DFT results

Compound; Symmetry; Case; Method; Result
NaNCO; R3m; at 7.5 GPa; SCAN; hole mass (harmonic mean over directions) 1.850 m_e
B3N2As; No. 119; +1.6% biaxial strain in the (001) plane; HSE06 hybrid DFT; calculated smallest direct gap 2.005 eV
YGaN2; P-4m2; -; DFT (PBEsol); formation energy -0.90 eV/atom
Zr2VCN2; No. 156; -; PET-MAD-S 1.6 (machine-learned potential); formation energy -1.45 eV/atom